Calculated properties

- bare Co(0001) surface, reaction RuCpEt(CO)2 → C9H9O2Ru* + H* (by C-H scission; RuCpEt(CO)2 = dicarbonyl(cyclopentadienyl)(ethyl)ruthenium), 0.84 nm² supercell: optB88-vdW//r²SCAN+rVV10 (remark: r2SCAN+rVV10 missed its lab check on barriers) activation barrier relative to the adsorbed state 0.34 eV, apparent activation energy relative to the separated reactants -1.59 eV
- model ruthenium native oxide, disordered RuO2 on Ru(0001), OH density 3.8 per nm², reaction O-H* + MoO2Br2 → O-MoO2Br* + HBr, 1.57 nm² supercell: r²SCAN+rVV10 (remark: this method missed its lab check on barriers; includes a change of the surface's moments; one patch of a glass that a learned potential made; the adsorbed molecule has a nearly broken bond) activation barrier relative to the adsorbed state 1.24 eV